Calculated properties

compound; space group; method; remark; enthalpy of formation [eV/atom]
ZnPtSr; Pnma, orthorhombic; SevenNet-l3i5 (machine-learned potential); -; -0.71
CuNiCo2; I-4m2, tetragonal; r2SCAN; doubtful: it includes the strain energy of another functional's geometry; 0.08